When solid Fe(C11H16N)2 (C11H16N has SMILES c1cc[c-](CN2CCCCC2)c1) (molecular solid, P21/c, 2 f.u. per primitive cell) is calculated with rev-vdW-DF2 (remark: this method missed its lab check on differences between like compounds; probably too high, as the crystal has no thermal expansion or disorder; a very soft mode may overstate the entropy and pressure), the entropy of sublimation at 298 K and 1 bar is 250 J/(mol K).
We ran rev-vdW-DF2 on the sublimation Ga2(C5H4N)2(Me)4(s) → Ga2(C5H4N)2(Me)4(g) (C5H4N has SMILES [c-]1ccccn1) (molecular crystal, space group C2/c, 4 formula units per primitive cell, an ordered model of a disordered crystal) (remark: this method missed its lab check on differences between like compounds; probably too high, as the crystal has no thermal expansion or disorder) and found that its entropy of sublimation at 298 K and 1 bar is 223 J/(mol K).
We ran rev-vdW-DF2 on the sublimation 1/2 Nb2(OiPr)8(OMe)2(s) → NbC13H31O5(g) (molecular solid of P-1 symmetry, primitive cell containing 1 formula unit, packing assumed from the corresponding tantalum compound) (remark: this method missed its lab check on differences between like compounds; probably too high, as the crystal has no thermal expansion or disorder; a very soft mode may overstate the entropy and pressure) and found that its entropy of sublimation at 298 K and 1 bar is 294 J/(mol K).
We ran rev-vdW-DF2 on solid Re(C10H15)(CO)3 (C10H15 has SMILES CC1=C(C)CC(C)=C(C)[CH-]1) (molecular crystal, space group P21/c, 4 formula units per primitive cell, hypothetical packing copied from the Mn analogue) (remark: this method missed its lab check on differences between like compounds; probably too high, as the crystal has no thermal expansion or disorder) and found that its entropy of sublimation at 298 K and 1 bar is 207 J/(mol K).
We ran rev-vdW-DF2 on the sublimation 1/2 Li2(hmds)2(C4H10O)2(s) → LiC10H28NOSi2(g) (C4H10O has SMILES CCOCC) (molecular solid, P-4n2, 2 f.u. per primitive cell) (remark: this method missed its lab check on differences between like compounds; probably too high, as the crystal has no thermal expansion or disorder; a very soft mode may overstate the entropy and pressure) and found that its entropy of sublimation at 298 K and 1 bar is 277 J/(mol K).
We ran rev-vdW-DF2 on the sublimation 1/3 Al3(C6H18PSi2)3H6(s) → AlC6H20PSi2(g) (C6H18PSi2 has SMILES C[Si](C)(C)[P-][Si](C)(C)C) (molecular crystal, space group P63) (remark: this method missed its lab check on differences between like compounds; probably too high, as the crystal has no thermal expansion or disorder) and found that its entropy of sublimation at 298 K and 1 bar is 234 J/(mol K).
When the sublimation 1/2 Ga2(tBu)4(CH5N2)2(s) → GaC9H23N2(g) (CH5N2 has SMILES C[N-]N) (disordered molecular solid treated as ordered, P21/c symmetry, primitive cell of 2 formula units, packing assumed from the corresponding aluminum compound) is calculated with rev-vdW-DF2 (remark: this method missed its lab check on differences between like compounds; probably too high, as the crystal has no thermal expansion or disorder), the entropy of sublimation at 298 K and 1 bar is 233 J/(mol K).